Calculated properties

## LaNi$_2$In$_2$ (space group C2/m, monoclinic)
DFT-r2SCAN results
phonon-limited resistivity at 300 K along the most conductive direction (r2SCAN): 20.59 uOhm cm

## DyCuOSe (space group P4/nmm), (102) surface
r2SCAN+rVV10 results
remark: 4f levels left out
ionization energy: 4.0 eV

## CaCN2 (space group R-3m)
optB86b-vdW results
density ρ: 2.32 g/cm^3
formation energy ΔE$_{cp}$ relative to the most competing phases: -409 meV/atom
expt.: density 2.29 g/cm³ (hexagonal, 298 K)

## In$_5$P$_3$S$_3$ (space group Cm, monoclinic), temperature: 900, bands: hse06, carriers: electrons, doping: 19
AMSET without the carriers' screening of phonons (r2SCAN's bands fitted to HSE06's, with spin-orbit coupling) results
AMSET-calculated electron mobility μ$_e$ at 900 K: 82 cm²/(V s)
AMSET-calculated n-type mobility at 900 K along the axis with the second-highest mobility: 83 cm²/(V s)
polar optical phonon (POP) fraction of intrinsic electron scattering at 900 K: 96 %
1/τ$_{POP}$ (electrons, pure crystal, 900 K): 109.4 per ps
electron mobility at n = 10¹⁹ cm⁻³ and 900 K (AMSET): 68 cm²/(V s)
electrical conductivity at an electron concentration of 10¹⁹ cm⁻³ and 900 K (AMSET): 109 S/cm